Computed values

We ran r2SCAN meta-GGA on a neutral vanadium-on-palladium antisite in V<sub>2</sub>Pd (P4/nmm) (supercell of 24 atoms) (remark: doubtful) and found that its density of states within about 0.4 eV of the Fermi energy is 0.876 states/eV per atom, its spin polarization P close to the Fermi level is -0.89 %, its cell spin magnetic moment is 2.354 μ_B and its largest on-site spin moment is 1.746 μ_B.
When a neutral ruthenium-on-yttrium antisite (Ru<sub>Y</sub>) in YRuGa<sub>5</sub> (P4/mmm) (supercell of 28 atoms) is calculated with HSE06 hybrid DFT, the density of states within about 0.4 eV of the Fermi energy is 0.367 states/eV per atom.
When Zr3Pt2PdAlIn2 (Amm2) is calculated with DFT (PBEsol), the density of states within about 0.4 eV of the Fermi energy is 0.427 states/eV per atom, the Voigt–Reuss–Hill shear modulus is 66.54 GPa, the modulus of elasticity (Hill average) is 174.0 GPa, the maximum zone-centre phonon frequency ω<sub>max</sub> of the modelled cell is 317.9 cm⁻¹, the ν<sub>VRH</sub> is 0.308 and the longitudinal sound velocity v<sub>l</sub> (polycrystalline) is 4.835 km/s.
When Y3ScPd8Cu4 (Immm) is calculated with BEEF-vdW, the density of states within about 0.4 eV of the Fermi energy is 0.318 states/eV per atom.
We ran TM on a cadmium substitutional on palladium (Cd<sub>Pd</sub>) (next to 2 Ga, 2 Ge and 7 Pd) in Pd<sub>8</sub>GaGe<sub>2</sub> (Immm) (doped with 12.5% cadmium) and found that its density of states within about 0.4 eV of the Fermi energy is 0.297 states/eV per atom.
When Cs<sub>2</sub>AgPbBr<sub>5</sub>Cl (I4mm) is calculated with DFT (PBEsol), the density of states within about 0.4 eV of the Fermi energy is 0.173 states/eV per atom, the maximum zone-centre phonon frequency ω<sub>max</sub> of the modelled cell is 209.5 cm⁻¹ and the ΔH<sub>mix</sub> relative to Cs<sub>2</sub>AgPbCl<sub>6</sub> (I4/m) and Cs<sub>2</sub>AgPbBr<sub>6</sub> (I4/m) is 2.092 meV atom⁻¹.
When a neutral germanium-site vacancy (V<sub>Ge</sub>) (site 4 of 4) in Ge<sub>3</sub>C<sub>2</sub> (I-4m2) (supercell of 50 atoms) is calculated with r2SCAN+SOC, the density of states within about 0.4 eV of the Fermi energy is 0.002 states/eV per atom.
We ran DFT-LDA on Nb<sub>2</sub>GaN (P6<sub>3</sub>/mmc) and found that its density of states within about 0.4 eV of the Fermi energy is 0.493 states/eV per atom.
We ran r2SCAN+SOC on a neutral Cu-on-Au antisite in AuCu3Sn4 (P-3m1) (48-atom cell) and found that its density of states within about 0.4 eV of the Fermi energy is 0.324 states/eV per atom.
When a neutral oxygen self-interstitial (O<sub>i</sub>) in Ti<sub>5</sub>Sn<sub>3</sub>O (P6<sub>3</sub>/mcm) (supercell of 36 atoms) is calculated with r2SCAN+D3(BJ)-ATM, the density of states within about 0.4 eV of the Fermi energy is 0.614 states/eV per atom.
When a neutral tellurium-site vacancy (V<sub>Te</sub>) (next to 1 La and 5 Y) in LaY<sub>3</sub>Te<sub>4</sub> (Cmmm) (supercell of 48 atoms) is calculated with r2SCAN meta-GGA, the density of states within about 0.4 eV of the Fermi energy is 0.614 states/eV per atom.
We ran r2SCAN meta-GGA on Mg<sub>6</sub>Pt<sub>5</sub>Au (P2/m) and found that its density of states within about 0.4 eV of the Fermi energy is 0.228 states/eV per atom.